Computed values

Compound; Space group; Case; Theory; Remark; Result
AgCu₂TiS₄; I4̄2m, No. 121; Cl_S defect, 1-in-16 replacement; DFT (r2SCAN); -; substitution energy -1.10 eV
HfSeH₂; R3̄m, No. 166; 2D form, 2 layers thick; r²SCAN+D3(BJ); -; hole mass (harmonic mean over directions) 0.483 m_e
Cs₂KNa₃I₆; Cm, No. 8; -; MACE-MPA-0 (machine-learned potential); -; formation energy -1.50 eV/atom
MgLaSn(001); I4/mmm, No. 139; 8.2-Å-thick slab; DFT (PBEsol); -; surface energy 0.64 J/m2
In₃Al₃N₅P; Cm, No. 8; neutral V_Al defect (site 2 of 3), 36-atom supercell, elemental reference states; r²SCAN-L; doubtful: it includes the strain energy of another functional's geometry; formation energy 5.14 eV
Ta₅Rh; P4/mmm, No. 123; Sn_Ta defect (site 2 of 3), 1-in-20 replacement; MACE-MPA-0 (machine-learned potential); -; substitution energy 0.15 eV
ScIn4AlN6; C2; -; DFT (r2SCAN); -; "lattice constant a 4.852 Å; lattice constant b 14.59 Å; lattice constant c 4.881 Å"
Au₂Ag₂GaSn₇; Cm, No. 8; dopants close together; DFT (PBEsol); doubtful; interaction energy of the pair (negative for attraction) -0.042 eV
2H-WTe₂; P6₃/mmc, No. 194; Ti_W defect, 25% Ti substitution; r²SCAN+rVV10; -; "lattice constant a 3.587 Å; lattice constant c 14.12 Å; mean distance from the doped site to its 6 nearest neighbours 2.748 Å; change in volume per atom 2.101 %"
CaNbB₄; -; (112̄0)-oriented film, approximately 8 Å thick, with Sr on the outermost Ca sites; DFT (r2SCAN); -; work function 2.91 eV
HfTi4NbN6; P4mm; Zr substituting for Hf, 1 in 4; HSE03; -; density of states within about 0.4 eV of the Fermi level 0.341 states/eV per atom
Zr₆IrSb₂; P6̄2m, No. 189; -; SCAN; doubtful: it includes the strain energy of another functional's geometry; formation energy -0.84 eV/atom
SmMnSi; P4/nmm, No. 129; -; DFT (PBEsol); -; magnetic moment 2.62 μB/atom
TaIr(100); Pmma, No. 51; 20.6-Å-thick slab; DFT (PBEsol); -; density of states within about 0.2 eV of the Fermi level 0.685 states/eV per atom
TaMo2Si6; C2/m; (001) surface, 9.0 Å film; DFT (PBEsol); -; density of states within about 0.2 eV of the Fermi level 0.542 states/eV per atom
GaAl₄As₂Sb₃; Cm, No. 8; -; DFT (PBEsol); -; volume 26.5 Å³/atom